Calculated properties

| Crystal | Space group | Case | Method | Remark | Result |
|---|---|---|---|---|---|
| CaPbS2 | P4/mmm | - | MS0 | - | volume 25.2 Å3/atom |
| MgH4O2I2 | C2/m | Te substituting for I, 1 in 6 | PBEsol | - | net magnetic moment of the simulation cell (spin only) 1 Bohr magnetons; maximum atom-resolved spin moment 0.322 Bohr magnetons |
| TaCa3N3(001) | Cmcm, #63 | 12.7 Å film | r²SCAN | - | calculated bandgap 0.44 eV |
| Zn5S4Te(100) | I-4, #82 | 17.4 Å film | HISS | - | IP 6.63 eV |
| In8AuY2 | P4/mmm, #123 | neutral indium vacancy (site 1 of 3), 33-atom cell, from the pure elements | r²SCAN+D3(BJ)-ATM | doubtful | formation energy E_f 0.92 eV |
| Hf2S | P6_3/mmc, #194 | gold-on-hafnium substitution, 1 in 16 | HISS | - | density of electronic states g(E) within roughly 0.4 eV on either side of the Fermi level 0.190 states/eV per atom |
| AlIn3As4 | Pm, #6 | germanium-on-aluminum substitution (site 1 of 2), 1 in 4 | r²SCAN | - | calculated HOMO-LUMO energy gap ΔEHL 0.000 eV |
| Rb2K2CdP2 | R-3m | - | optB88-vdW | - | calculated widest gap in the density of states around EF 0.656 eV; calculated HOMO-LUMO energy gap ΔEHL 0.656 eV |
| PtRhMnMg | - | thin (110)-oriented layer, about 9 Å thick, with Cd for the outermost Mg | PBEsol | - | WF 4.67 eV |
| CoIr3Si2 | Pmc2_1, #26 | - | HSEsol | - | density of electronic states g(E) within roughly 0.4 eV on either side of the Fermi level 0.310 states/eV per atom; spin polarization near the Fermi level 3.36 %; maximum atom-resolved spin moment 1.960 Bohr magnetons |
| Cs2UBr6 | Fm-3m | Ta substituting for U, 1 in 4 | GAM | - | net magnetic moment of the simulation cell (spin only) 7 Bohr magnetons; maximum atom-resolved spin moment 2.327 Bohr magnetons |
| AlCo2Ge2(0001) | P-3m1, #164 | 4.7 Å film | PET-OMat-S (machine-learned potential) | - | surface energy γ 0.89 J/m2 |